Q: What does HSE06 give for the In_As point defect near the HfO2/In-terminated InAs(001) heterointerface (1.1 Å into the InAs from interface 2, the lower cation-terminated (001) face of InAs against HfO2, at a site bonded to 4 In) (remark: one site in one model)?
A: The total spin magnetization in charge state 0 is 0.00 μ_B, the length of the shortest bond formed by the In atom, with O, charge state 0 is 2.236 Å and the net atomic charge on the In atom from IAO population analysis, charge state 0 is 0.06 e.

Q: What does r2SCAN give for the vacancy-F pair (V_Ga–F_i) in GaN (net spin 2 μB at charge 0 and 1 μB at charge -1) (remark: the same atoms are lower as another defect; the spin is unsure)?
A: The mass-weighted displacement ΔQ between charge states 0 and -1 is 1.36 amu^½ Å and the largest atomic displacement between the 0 and -1 charge states is 0.14 Å.

Task: estimate the r2SCAN on r2SCAN+rVV10 geometries result for an O atom (bonded to H and C; donating an H bond to O) of intact adsorbed acetic acid on (-111) face of monoclinic-phase HfO2 hydroxylated to 2.3 terminal and 2.3 bridging OH nm⁻² with 2.3 coadsorbed H2O nm⁻² (coverage 0.76 per nm²) (remark: at best metastable, as a reacted form is lower).
Answer: ground-state partial charge on O from Bader analysis -1.23 e, Bader charge of O with the core hole (hole charge included) -0.71 e and adsorbate's uptake of Bader electrons in response to core ionisation (overstates the charge transfer) 0.18

Task: estimate the r2SCAN on HSE06 geometries result for Y on Zr's site in HfZrO4 (Pc) (polar orthorhombic phase, Hf and Zr in alternate (001) planes, charge +1, spin 1, about C1 symmetry, nucleus: Y with 8 O at 2.14 to 3.04 Å, part of the defect, 2.38 Å from the atom with the most spin) (remark: a lower, rearranged state exists).
Answer: net spin within the atom's Voronoi cell -0.006 electrons

Task: estimate the harmonic transition-state theory on r2SCAN+rVV10//rev-vdW-DF2 result for the reaction CH2CCH2* → CH2CCH* + H* on Mo/Si-terminated tetragonal MoSi2(110) (remark: the same calculation in rev-vdW-DF2 missed its lab check on barriers).
Answer: log10 k_f(200 °C) in s⁻¹ 7.2, log10 k_f(300 °C) in s⁻¹ 8.3, log10 k_f(400 °C) in s⁻¹ 9.1, log10 of the backward rate constant in site⁻¹ s⁻¹ at 300 °C and unit coverages 8.9 and log10 of the probability of reaction per surface impingement from the gas at 300 °C 0.0

Q: What does HSE06//r2SCAN+rVV10 give for the removal of one surface atom as H2O(g) on α-quartz SiO2(10-10) with 7.6 vicinal silanols per nm², after adsorbing 4.6 HCl per nm² (1.31 nm² cell) (remark: not checked against measurements; an upper bound)?
A: The E_rem, lowest value among the sites found, any ligands sourced from the surface is 0.89 eV.

Q: What does ωB97M-V/SMD//B3LYP-D4 with no outer waters and a literature proton hydration energy give for the aqueous equilibrium [CeF5(H2O)2]⁻ ⇌ [CeF5(OH)]²⁻ + H2O + H⁺ (remark: this method missed its lab check; the method's mean absolute error on like measurements is 4.1 log units)?
A: The acid dissociation exponent at 25 °C is 7.6 and the standard reaction Gibbs energy at 25 °C is 43.4 kJ mol⁻¹.

Q: What does RPBE//rev-vdW-DF2 give for CCHCHCC* → CHCHCC* + C* on Al/Ru-terminated RuAl(110)?
A: The intrinsic activation energy of the surface step, from the adsorbed reactant is 1.39 eV.

Q: What does HSE06 give for a missing indium atom near the interface of In0.5Ga0.5As coherently grown on InP(001) (2.2 Å into the In0.5Ga0.5As from interface 1, at a site bonded to 4 As) (remark: one site in one model; the defect moves or rebonds away from this site; this method missed its lab check)?
A: The isotropic hyperfine coupling constant A_iso of the 115In nucleus with the most spin density, charge state +2 is 733.2 MHz.

Q: What does r2SCAN give for an In atom (with a share of the trapped electrons; neighbours O at 2.15, 2.17 and 2.22 Å; nearest metal In at 2.98 Å; 1.74 Å from the defect) at an O vacancy holding one H (charge -1; as H on metal; the missing O was bonded to 4 In; nearest metals In at 1.7 Å, In at 1.9 Å, In at 2.6 Å, In at 2.6 Å and In at 4.0 Å) in amorphous In-Ga-Zn-O (In:Ga:Zn = 10:1:1) (remark: not checked against measurements; a learned potential made the glass; it may ionize in a larger cell; metals trap two of the electrons, and in HSE06 such forms are almost never as stable as charge +1; without the cell's charged background, about 0.2 eV higher per unit of positive charge; with the core hole its sign may differ)?
A: The initial-state indium 1s core-electron binding energy minus its mean value in the film without defects is 0.47 eV and the initial-state indium 1s core-electron binding energy minus that of the same atom without the defect is -0.28 eV.

Task: estimate the transition-state theory on RPBE//r2SCAN+rVV10 result for the etch step (*Si)2(*SiH)SiF + HF(g) + H2O(g) → (*Si)(*SiH)SiF2 + *SiH + H2O(g) (HF breaking the Si-Si back bond, with H2O as the proton's relay; doped with P; P in place of a subsurface Si, two bonds from the site) on Si(100)-(2×1), with one H on each dimer atom (1.18 nm² cell) (remark: r2SCAN+rVV10 missed its lab check on barriers; a state is metallic, and so sensitive to the k-mesh; for very heavy doping, and the dopant's effect is uncertain by about 0.1 eV).
Answer: log base 10 of the per-second reaction rate constant of the adsorbed species at 25 °C -8.7

Q: What does TASK on r2SCAN+rVV10 geometries give for a shorted capacitor of polar (Pca21) ZrO2 (111) between Ru(0001) electrodes (6 cation planes thick, hcp Ru strained to fit the film, abrupt single-domain model, polarization counted from cubic fluorite, with 1/2 O removed for each outermost cation at its top interface, polarized away from the top interface) (remark: the same calculation in HSE06 missed its lab check)?
A: The electron Schottky barrier height with polarization pointing away from the interface is 1.75 eV, the Schottky barrier for electrons Φ_Bn (P toward the contact) is 2.18 eV, the hole barrier height for polarization directed away from the interface is 3.31 eV and the depth of the valence-band maximum below the electrode Fermi level (P toward the interface) is 2.88 eV.

Task: estimate the B3LYP-D4/C-PCM result for the aqueous cleavage of the Si-N bond of Si(SiH3)3-NHSiH3 (a cluster model of silicon-rich nitride) by HF with H3O⁺ (3 further explicit waters, etchant at 1 mol/L, its parts already together, associative path) (remark: this method missed its lab check; ωB97M-V's Si-N barriers are far below those from measured etch rates).
Answer: free energy rise between the two structures that determine the ωB97M-V barrier (25 °C) 27.1 kJ mol⁻¹

Task: estimate the ωB97X-V result for gaseous MoO(cyclo[NSiH2NHSiH2])(acac)2(OH) (acac: acetylacetonate).
Answer: magnitude of the dipole moment 6.48 D

Task: estimate the HSE06 on r2SCAN geometries result for Pmc21 MgZnO2 doped with 1.3×10^21 cm^-3 Nb on Zn sites (6.25% substitution) (ordered alloy, periodic array of neutral dopants, at the undoped r2SCAN lattice, no spin-orbit coupling) (remark: not checked against measurements).
Answer: E_F − E_C (rigid-band approximation, undoped host at the same electron concentration) 1.103 eV and g(E_F) of the undoped host in the rigid-band model at equal electron concentration 2.2e+21 per eV per cm³

Task: estimate the r2SCAN+rVV10 result for a shorted capacitor of tetragonal (P4mm) BaTiO3 (001) on SrO-ended SrRuO3(001) and under Pt(001) (17 cation planes thick, ending in TiO2, cubic perovskite SrRuO3 and fcc Pt strained to fit the film, abrupt single-domain model, polarized away from the top interface, planes counted from the interface that the polarization points away from) (remark: not checked against measurements).
Answer: mean QTAIM charge of the cations in cation plane 13 2.29 e, mean QTAIM charge of the cations in cation plane 14 1.56 e, mean QTAIM charge of the cations in cation plane 15 2.29 e, mean QTAIM charge of the cations in cation plane 16 1.56 e and mean QTAIM charge of the cations in cation plane 17 2.28 e

Q: What does HSE06 give for Ti on B's site in cubic BAs (F-43m) (net spin 0 μB at charge +1 and 1 μB at charge 0, in a metastable form at charge 0) (remark: it has rearranged away from the named sites; such barriers missed their lab check, and real ones can be far lower)?
A: The non-radiative hole-capture barrier by Marcus theory, starting from charge state 0 is 0.57 eV.

Task: estimate the PBEsol on HSE06 geometries result for the Ca-vacancy pair (CaGa–VGa) in beta-Ga2O3 (charge -1, spin 1/2, on the Ga site with 4 O at a mean 1.84 Å and the Ga site with 6 O at a mean 2.00 Å, about C1 symmetry, nucleus: O with 1 O at 1.30 Å, 1 Ga at 2.18 Å and 1 Ca at 2.37 Å, with the most spin) (remark: the sign means little, as η is near 1).
Answer: oxygen-17 quadrupole coupling constant (QCC) 13.8 MHz

Task: estimate the DD-PBE0 on HSE06 geometries result for a Tc substitutional on Al (TcAl) in AlN (charge -2, spin 2, about Cs symmetry, nucleus: Al with 4 N at 1.81 to 1.90 Å, 3.24 Å from the atom with the most spin) (remark: the isotropic part lacks core polarization).
Answer: isotropic component of the aluminum-27 hyperfine interaction 4.75 MHz and ²⁷Al anisotropic hyperfine constant b (A∥ = a + 2b) 0.54 MHz

Task: estimate the PBEsol result for the band of the scissor of CH2 bonded to C and Ir (mixed with the bend of CH bonded to two C and Ru; one mode per cell) at the reacting site after the step Ru(EtCp)2 → C14H17Ru* + H* (Ru(EtCp)2 dissociates at a C-H bond of an ethyl's CH3) on pristine Ir(111) (1.0 nm² cell) (remark: such values missed their lab check in r2SCAN+rVV10; the product may have lower forms).
Answer: harmonic vibrational frequency 1347 1/cm

Q: What does RPBE-D3//r2SCAN+rVV10 give for NH2 adsorbed on hydroxylated rutile SnO2(110), with 4.7 terminal OH and 4.7 bridging OH per nm² (coverage 0.78 per nm², reacted: NOH3 (with OH from the surface, on Sn)) (remark: not checked against measurements; electrons probably enter the slab's conduction band, so it's sensitive to the cell and method; depends on the slab's thickness; other products may be lower)?
A: The E_ads for reactive adsorption from the gas phase (negative if exothermic) is -0.98 eV.

Q: What does ωB97M-V/SMD//B3LYP-D4 give for the aqueous oxidation of the Zn-S bond of Zn(OH)(H2O)2-SH (a cluster model of ZnS) by H2O2 (3 further explicit waters, etchant at 1 mol/L, multistep oxidation) (remark: this method missed its lab check; includes the metal's uptake of water; the metal may hold too few waters)?
A: The electronic energy change on forming the reactant complex from the isolated reactants is -84.3 kJ mol⁻¹, the ΔE_el(separated reactants → TS1, Zn–O formation + H transfer) is -41.8 kJ mol⁻¹, the ΔE_el of the intermediate vs. separated reactants (scissile bond intact, new non-aqua ligand on the metal) is -73.6 kJ mol⁻¹ and the electronic energy of the post-reaction complex with respect to the separated reactants is -233.0 kJ mol⁻¹.

Task: estimate the r2SCAN+rVV10 result for the reaction N-H* + TiCp(NMe2)3 → N-Ti(C5H5)(NMe2)2* + HNMe2 (first ligand exchange) on β-Si3N4(0001) functionalized with 6.0 NH2 and 6.0 NH per square nanometer (1.50 nm² cell) (remark: not checked against measurements).
Answer: initial-state adsorption energy ΔE_ads (negative if energetically favourable) -0.83 eV, final-state energy with the by-product desorbed, referenced to the isolated reactants 0.04 eV, overall reaction energy at the most favourable site found (isolated reactants → isolated products) -0.34 eV and reaction energy ΔE_r before product desorption, referenced to the separated reactants 0.63 eV

Q: What does G0W0@ωB97X-D3(BJ)//ωB97X-D3(BJ) give for gaseous Sn(tBu)(NMe2) (name: (tert-butyl)(dimethylamido)tin) (remark: not checked against measurements)?
A: The binding energy of occupied level 14, counted from the highest, with levels of like energy grouped is 20.0 eV, the binding energy of occupied level 15, counted from the highest, with levels of like energy grouped is 22.1 eV, the binding energy of occupied level 16, counted from the highest, with levels of like energy grouped is 22.7 eV, the binding energy of occupied level 17, counted from the highest, with levels of like energy grouped is 24.9 eV and the binding energy of occupied level 18, counted from the highest, with levels of like energy grouped is 27.1 eV.

Task: estimate the r2SCAN+rVV10 result for the etch step CF3I(g) → CF3 (on 2 Mg and 1 O) + I (on 2 Mg), with the surface's Mg-O parted (CF3I breaking its C-I bond) on clean MgO(100) (1.41 nm² cell) (remark: not checked against measurements).
Answer: binding energy of the reactant to the surface (negative if bound) -0.45 eV and E(product) − E(separated reactants) -1.66 eV

Task: estimate the r2SCAN result for 3C-SiC (F-43m) with Ti on 6.25% of the C sites (3.0×10²¹ cm⁻³) (periodic array of neutral dopants, at the undoped r2SCAN lattice, site symmetry 3m, no spin-orbit coupling) (remark: not checked against measurements).
Answer: number of free carriers per dopant atom in the host bands 0.00

Q: What does r2SCAN+rVV10 give for a short-circuited Rh(111)/Hf0.5Zr0.5O2(111)/Rh(111) capacitor with the film in the ferroelectric Pca2_1 phase (6 cation planes thick, ordered alloy, fcc Rh strained to fit the film, abrupt single-domain model, polarization counted from cubic fluorite, polarized from bottom to top, with one O vacancy just above cation plane 4 from the bottom (by its place in the cubic fluorite), on a site that is threefold in the bulk, one per 45 Å², neutral cell) (remark: not checked against measurements; includes a local reversal of the film's polarization; the defect may be spread over several sites; includes a change in the film far from the defect; includes a slide or shear of the stack; includes the electrode's rearranging)?
A: The E_f(vacancy) (vs. O2 at 0 K, uncorrected) is 5.00 eV.

Q: What does ωB97M-V/SMD//B3LYP-D4 give for the transition state in the aqueous cleavage of the Si-C bond of Si(OSiH3)2(OH)-CH3 (a cluster model of a low-k organosilicate) by F⁻ with NH4⁺ (3 further explicit waters, etchant at 1 mol/L, its parts already together, direct path with no adduct; at this point: Si-F forms, Si-C breaks and H transfer)?
A: The Wiberg index of the scissile Si–C bond to the leaving group is 0.34, the intrinsic atomic orbital partial charge on the central silicon atom is 1.88 e, the leaving-carbon IAO charge is -0.89 e and the Wiberg bond order (WBO) of the forming silicon–fluorine bond is 0.45.

Q: What does B2GP-PLYP-D3(BJ)//ωB97X-D3(BJ) give for the gas-phase dissociative ionization e⁻ + AlMe2(iPr-amd) → AlMe2 + iPr-amd⁺ (rearranged) + 2 e⁻ (iPr-amd: N,N'-diisopropylacetamidinato) (remark: not checked against measurements)?
A: The thermodynamic threshold energy at 0 K is 10.74 eV.

Task: estimate the HSE06-D3(BJ)//r2SCAN+rVV10 result for the reaction OH* + N2H4 → NHNH2* + H2O (surface group's replacement) on hydroxylated bixbyite In2O3(111) surface with a bridging OH density of 3.4 nm⁻² (1.78 nm² cell) (remark: not checked against measurements; the barrier may be largely the molecule's release from another site).
Answer: E_a (relative to the adsorbed state) 0.79 eV, transition-state energy relative to the separated reactants -0.56 eV, E_a,rev (from adsorbed products) 0.44 eV and overall barrier height, largest energy difference between any state and a later, higher one, counting desorption 1.00 eV

Q: What does HSE06 give for a Ru substitutional on Al (RuAl) in alpha-Al2O3 (R-3c) (charge -2, spin 1/2, about C1 symmetry) (remark: this charge is never the stable one)?
A: The total aluminum spin population is 0.00 electrons, the total oxygen spin population is 0.18 electrons and the total ruthenium spin population is 0.81 electrons.

Q: What does PBEsol give for polar orthorhombic (Pca21) HfO2 with Y on 6.25% of the cation sites and W on 3.12% of the cation sites (stress-free, one quasi-random Hf29Y2WO64 cell, uniform polarization reversal through the tetragonal structure) (remark: not checked against measurements)?
A: The polarization switching barrier is 60.1 meV per formula unit, the reaction energy of polarization switching, E_final − E_initial, without dopant rearrangement is -5.8 meV per formula unit and the P_s along c (ΔP/2) is 53.3 μC cm⁻².